Computed values

Formula & Space group & Theory & Result \\
\hline
BaCu$_{2}$SnSe$_{4}$ & #40 & the study of doping limits (r2SCAN+rVV10, against HSE06's band edges) & p-type doping limit above the valence-band top 0.20 eV; n-type doping limit below the conduction-band bottom 0.51 eV \\
BeZnP4 & P21/c & the study of doping limits (r2SCAN, against HSE06's band edges) & p-type doping limit above the valence-band top -0.29 eV; n-type doping limit below the conduction-band bottom -0.48 eV \\
ZnSiSb$_{2}$ & #122 & the study of doping limits (r2SCAN, against HSE06's band edges) & p-type doping limit above the valence-band top -0.27 eV; n-type doping limit below the conduction-band bottom 0.59 eV \\
Ca3Ga2P4 & Pnnm & the study of doping limits (r2SCAN, against HSE06's band edges) & p-type doping limit above the valence-band top -0.31 eV; n-type doping limit below the conduction-band bottom -0.31 eV \\
beta-TeO$_{3}$ & - & the study of doping limits (r2SCAN, against HSE06's band edges) & p-type doping limit above the valence-band top 1.03 eV; n-type doping limit below the conduction-band bottom -2.06 eV \\
rock-salt SrS & Fm-3m & the study of doping limits (r2SCAN+rVV10, against HSE06's band edges) & p-type doping limit above the valence-band top -0.48 eV; n-type doping limit below the conduction-band bottom -1.50 eV \\
Ca$_{2}$TeSe & #166 & the study of doping limits (r2SCAN+rVV10, against HSE06's band edges) & p-type doping limit above the valence-band top -0.62 eV; n-type doping limit below the conduction-band bottom -1.18 eV; higher doping limit -0.62 eV \\
PbBe$_{3}$O$_{4}$ & #190 & the study of doping limits (r2SCAN, against HSE06's band edges) & p-type doping limit above the valence-band top 0.83 eV \\
B$_{4}$AsP$_{3}$ & #31 & the study of doping limits (r2SCAN+rVV10, against HSE06's band edges) & p-type doping limit above the valence-band top -1.23 eV; n-type doping limit below the conduction-band bottom -0.30 eV \\
Si$_{5}$C$_{5}$H$_{2}$ & #164 & the study of doping limits (r2SCAN+rVV10, against HSE06's band edges) & p-type doping limit above the valence-band top 0.25 eV; n-type doping limit below the conduction-band bottom -0.69 eV \\
AuTi$_{3}$Cl$_{5}$ & #8 & the study of doping limits (r2SCAN+rVV10, against HSE06's band edges) & p-type doping limit above the valence-band top -0.60 eV; n-type doping limit below the conduction-band bottom 0.50 eV \\
LiMg$_{14}$InS$_{16}$ & #139 & the study of doping limits (r2SCAN, against HSE06's band edges) & p-type doping limit above the valence-band top 1.12 eV; n-type doping limit below the conduction-band bottom 1.05 eV; lower doping limit 1.05 eV \\
Na2MgHfTe4 & P2/m & the study of doping limits (r2SCAN+rVV10, against HSE06's band edges) & p-type doping limit above the valence-band top 0.17 eV; n-type doping limit below the conduction-band bottom -0.36 eV \\
CuGaI$_{4}$ & #82 & the study of doping limits (r2SCAN, against HSE06's band edges) & p-type doping limit above the valence-band top -0.11 eV; n-type doping limit below the conduction-band bottom 1.46 eV \\
InSe & P-3m1 & the study of doping limits (r2SCAN+rVV10, against HSE06's band edges) & p-type doping limit above the valence-band top -0.50 eV \\
BiIn2SbS6 & Pmn21 & the study of doping limits (r2SCAN+rVV10, against HSE06's band edges) & p-type doping limit above the valence-band top 0.85 eV; n-type doping limit below the conduction-band bottom 0.18 eV; higher doping limit 0.85 eV \\
Nd2Pd2O7 & Fd-3m & the study of doping limits (r2SCAN, against HSE06's band edges) & p-type doping limit above the valence-band top 0.20 eV \\
CdZnTe$_{2}$ & #122 & the study of doping limits (r2SCAN, against HSE06's band edges) & p-type doping limit above the valence-band top -0.41 eV; n-type doping limit below the conduction-band bottom -0.07 eV \\
In$_{2}$GaAs$_{3}$ & #156 & the study of doping limits (r2SCAN, against HSE06's band edges) & p-type doping limit above the valence-band top -0.66 eV; n-type doping limit below the conduction-band bottom -1.09 eV \\
SnGe$_{2}$Si$_{7}$ & #119 & the study of doping limits (r2SCAN, against HSE06's band edges) & p-type doping limit above the valence-band top -1.46 eV \\
Mg$_{3}$Cd$_{2}$S$_{5}$ & #119 & the study of doping limits (r2SCAN, against HSE06's band edges) & p-type doping limit above the valence-band top 0.24 eV; n-type doping limit below the conduction-band bottom -0.38 eV \\
half-Heusler HfPdSn & F-43m & the study of doping limits (r2SCAN+rVV10, against HSE06's band edges) & p-type doping limit above the valence-band top -0.74 eV; n-type doping limit below the conduction-band bottom -0.73 eV \\
Sr$_{2}$Cu$_{3}$TaO$_{6}$ & #193 & the study of doping limits (r2SCAN, against HSE06's band edges) & p-type doping limit above the valence-band top 0.00 eV; n-type doping limit below the conduction-band bottom 1.33 eV \\
InN & #186 & the study of doping limits (r2SCAN, against HSE06's band edges) & p-type doping limit above the valence-band top 0.09 eV; n-type doping limit below the conduction-band bottom -3.07 eV \\
Sr$_{7}$PbO$_{8}$ & #225 & the study of doping limits (r2SCAN+rVV10, against HSE06's band edges) & p-type doping limit above the valence-band top 0.38 eV; n-type doping limit below the conduction-band bottom 1.65 eV \\
Bi$_{4}$Si$_{3}$O$_{11}$(O$_{2}$) & #5 & the study of doping limits (r2SCAN, against HSE06's band edges) & p-type doping limit above the valence-band top 0.79 eV \\
Na$_{5}$Mg$_{10}$In$_{4}$GaTe$_{20}$ & #82 & the study of doping limits (r2SCAN+rVV10, against HSE06's band edges) & p-type doping limit above the valence-band top 1.18 eV; n-type doping limit below the conduction-band bottom 0.92 eV; lower doping limit 0.92 eV \\
KSbO$_{2}$ & #15 & the study of doping limits (r2SCAN, against HSE06's band edges) & p-type doping limit above the valence-band top 0.33 eV; n-type doping limit below the conduction-band bottom 0.10 eV; lower doping limit 0.10 eV \\
Ge$_{20}$Si$_{3}$ & #223 & the study of doping limits (r2SCAN, against HSE06's band edges) & p-type doping limit above the valence-band top -0.56 eV; n-type doping limit below the conduction-band bottom -0.34 eV; higher doping limit -0.34 eV \\
Li$_{4}$GeTeSe$_{3}$ & #31 & the study of doping limits (r2SCAN+rVV10, against HSE06's band edges) & p-type doping limit above the valence-band top 0.78 eV; n-type doping limit below the conduction-band bottom 0.59 eV; lower doping limit 0.59 eV \\
CsAlSi$_{3}$As$_{4}$ & #3 & the study of doping limits (r2SCAN, against HSE06's band edges) & p-type doping limit above the valence-band top 1.04 eV; n-type doping limit below the conduction-band bottom 0.33 eV; lower doping limit 0.33 eV \\
CsScSeS & #160 & the study of doping limits (r2SCAN+rVV10, against HSE06's band edges) & p-type doping limit above the valence-band top -0.14 eV; n-type doping limit below the conduction-band bottom -0.05 eV; higher doping limit -0.05 eV \\